Calculated properties

| compound | space group | theory | remark | formation energy [eV atom⁻¹] |
|---|---|---|---|---|
| CaAgAs2 | P4/nmm | PET-MAD-S 1.6 (machine-learned potential) | doubtful: it relaxed to a cell whose proportions differ from the given one's by over 8% | -0.57 |
| InAl2N2Sb | P3m1 | AM05 | doubtful: it includes the strain energy of another functional's geometry | -0.18 |
| Fe2ClI5 | Amm2 | rev-vdW-DF2 | - | -0.47 |
| BeSnZnSe3 | P3m1 | hybrid DFT (HSE06) | doubtful: it includes the strain energy of another functional's geometry | -0.48 |